DFT results

GaP, substitutional palladium impurity at the gallium site, N↑ − N↓ equivalent to 2 μB at q = +1 and 3 μB at q = 0 by HSE06 + one-dimensional multiphonon theory (remark: the spin is unsure; from an extrapolated curve; such values missed their lab check badly, and real capture can be far faster) → hole capture cross section by direct multiphonon emission at 300 K for the defect in charge state 0 3.8e-14 cm², hole capture cross section by direct multiphonon emission at 150 K for the defect in charge state 0 5.3e-14 cm², hole capture cross section by direct multiphonon emission at 450 K for the defect in charge state 0 2.9e-14 cm², nonradiative hole capture coefficient at 300 K, direct multiphonon emission, for a centre initially in charge state 0 5.5e-07 cm³/s, activation energy of the hole capture cross section near 300 K for charge state 0 -0.01 eV